Compound, Space group, Case, Theory, Remark, Result
cubic V₃Mo, Fm3̄m, -, r2SCAN+SOC, -, electronic DOS in a window of about ±0.2 eV centered on the Fermi energy 1.402 states/eV per atom; mean carrier speed at the Fermi energy 4.221 10⁵ m/s
tetragonal Nb₅Mn, P4/mmm, "neutral manganese monovacancy (VMn), 24 atoms per supercell", r2SCAN meta-GGA, -, electronic DOS in a window of about ±0.4 eV centered on the Fermi energy 1.047 states/eV per atom
cubic Sr₃Ta₄O₁₂, Im3̄, "neutral oxygen monovacancy (VO), 38 atoms per supercell", TASK, -, electronic DOS in a window of about ±0.4 eV centered on the Fermi energy 0.187 states/eV per atom
orthorhombic TlTaSe₃(010) slab, Pnma, film 7.2 angstroms in thickness, DFT (PBEsol), -, ionization potential 5.6 eV
orthorhombic ordered GaP₀.₂₅As₀.₂₅Sb₀.₅, Amm2, "neutral gallium interstitial (Gaᵢ), 32-atom cell, chemical potentials of the pure elements", r2SCAN+D4, -, defect formation enthalpy ΔH_f 2.3 eV
rhombohedral Pt₂Cu₃Al₂, R3m, -, PET-OMAD-S (machine-learned potential), -, elastic stiffness constant C44 53.51 GPa; ν_H 0.328; polycrystalline longitudinal elastic wave velocity v_l 4.669 km/s; transverse wave speed c_T in a polycrystalline solid 2.365 km/s; Debye characteristic temperature from elastic data 331.4 K
stannite-type CZTSe, -, "lithium at the copper position (LiCu), 1 of 10 replaced", N12, -, substitution energy -1.5 eV
hexagonal SrPd₆Si₄, P6̄m2, -, r2SCAN meta-GGA, -, electronic DOS in a window of about ±0.4 eV centered on the Fermi energy 0.358 states/eV per atom
tetragonal ErCoIn₅, P4/mmm, "manganese at the cobalt position (MnCo), 1 of 4 replaced", DFT (PBEsol), doubtful, substitution energy 0.5 eV
triclinic Sc₄Mo₄B₅C, P1, -, DFT (PBEsol), -, formation energy per atom -0.3 eV atom⁻¹
InGa5N4As2, Cm, "neutral N-on-As antisite (next to 3 Ga and 1 In), 36-atom cell, from the pure elements", r2SCAN+D3(BJ)-ATM, -, defect formation enthalpy ΔH_f -0.8 eV
orthorhombic ordered In₀.₂Al₀.₈As₀.₆Sb₀.₄(010) slab, Imm2, film 4.2 angstroms in thickness, r2SCAN meta-GGA, -, electron affinity (EA) 3.6 eV
monoclinic ordered Ge₀.₂₅Si₀.₇₅, Pm, "phosphorus at the germanium position (PGe) (next to 4 Si), 1 of 8 replaced", DFT-LDA, doubtful: it includes the strain energy of another functional's geometry, substitution energy 0.0 eV
orthorhombic Ti₇VSi₈, Pmmm, "arsenic at the silicon position (As_{Si}) (next to 4 Si, 7 Ti and 1 V), 1 of 16 replaced", r2SCAN+SOC, -, electronic DOS in a window of about ±0.4 eV centered on the Fermi energy 0.597 states/eV per atom
trigonal ordered K₀.₅Na₀.₅CdSb, P3̄m1, -, r2SCAN+rVV10, doubtful: it includes the strain energy of another functional's geometry, formation energy per atom -0.4 eV atom⁻¹
monoclinic Nb₅In₂(100) slab, C2/m, film 5.0 angstroms in thickness, r2SCAN meta-GGA, doubtful, electronic DOS in a window of about ±0.2 eV centered on the Fermi energy 1.143 states/eV per atom
monoclinic Hf₆Ta₂C₅N₃, Pm, "neutral hafnium monovacancy (VHf) (site 6 of 6), 32 atoms per supercell", SOGGA, -, electronic DOS in a window of about ±0.4 eV centered on the Fermi energy 0.244 states/eV per atom
TaRhCuGa, F-43m, "(110) surface, 8.6 Å film", SevenNet-l3i5+D3(BJ) (machine-learned potential), -, surface formation energy 2.0 J/m^2
orthorhombic La₂AlSi, Pmc2₁, "neutral aluminum monovacancy (VAl), 32-atom cell, chemical potentials of the pure elements", DFT (PBEsol), -, defect formation enthalpy ΔH_f 1.7 eV
orthorhombic Ba₃Sn₅, Cmcm, "calcium at the barium position (CaBa) (10-fold site), 1 of 12 replaced", r2SCAN meta-GGA, -, unit-cell parameter a 11.06 Å; cell parameter along the b axis 9.066 Å; c 11.18 Å; average nearest-neighbor distance at the 10-coordinate dopant site 3.606 Å; relative variation of the volume per atom -1.526 %
SrInAlTe₄, -, "(100)-cut slab, around 12 Å in thickness, indices relative to the ordered structure's axes, outermost Te exchanged for Se", HISS, -, calculated smallest valence-to-conduction band gap at the same k-point 2.390 eV
HfTi2VO8, -, "(001) film, about 10 Å thick (on the ordered crystal's own axes), with S for the outermost O", r2SCAN meta-GGA, -, workfunction 6.1 eV
monoclinic SrP₃, C2/m, "antimony at the phosphorus position (SbP) (site 4 of 4), 1 of 24 replaced", HSE06 hybrid DFT, -, calculated widest gap in the density of states around E_F 0.863 eV; calculated ε(lowest unoccupied) − ε(highest occupied) 0.863 eV
stannite Ag₂ZnSnTe₄, -, "copper at the zinc position (CuZn), 1 of 4 replaced", r2SCAN meta-GGA, -, calculated ε(lowest unoccupied) − ε(highest occupied) 0.000 eV